Calculated properties

Formula & Space group & System & Theory & Remark & Result \\
\hline
C & Fd$\bar{3}$m & Mg$_\text{C}$-S$_\text{C}$, charge -2, atom: Mg with 9 C at 1.81 to 2.33 Å and 1 S at 2.18 Å, part of the defect & PBEsol ΔSCF on r2SCAN geometries & such values missed their lab check, which had only other elements; one k-point can split like atoms by about 0.3 eV; the frozen core may make Mg's shifts 10 to 20% too large & Mg 2p binding energy minus that of magnesium substituting for carbon in charge state -2 1.33 eV \\
MgO & Fm-3m & Na on Mg's site next to interstitial H, charge 0, atom: Mg with 6 O at 1.98 to 2.29 Å and 1 H at 2.00 Å, 2.0 Å from the defect & PBEsol ΔSCF on r2SCAN geometries & such values missed their lab check, which had only other elements; the frozen core may make Mg's shifts 10 to 20% too large & Mg 2p core-level binding energy shift from the defect-free crystal 0.27 eV \\
β-Si$_3$N$_4$ & P6$_3$/m & Mg$_\text{Si}$-Si$_\text{N}$, charge +1, on the N site with 3 Si at 1.73 Å, atom: Mg with 4 N at 2.05 to 2.52 Å and 2 Si at 2.50 to 2.51 Å, part of the defect & HSE06 ΔSCF on r2SCAN geometries & such values missed their lab check, which had only other elements; the frozen core may make Mg's shifts 10 to 20% too large & Mg 2p binding energy minus that of magnesium substituting for silicon in charge state -2 3.83 eV \\
w-AlN & - & Hf$_\text{Al}$-Mg$_\text{Al}$, charge 0, atom: Mg with 4 N at 1.99 to 2.07 Å, part of the defect & PBEsol ΔSCF on r2SCAN geometries & such values missed their lab check, which had only other elements; the frozen core may make Mg's shifts 10 to 20% too large & Mg 2p binding energy minus that of magnesium substituting for aluminum in charge state -1 0.57 eV \\